crystal & space group & method & remark & energy of mixing from CrTiHfN3 and CrNbHfN3 in the Imm2 structure [meV/atom] \\
\hline
Cr2TiNbHf2N6 & C2 & BEEF-vdW & doubtful: it includes the strain energy of another functional's geometry & -1.010 \\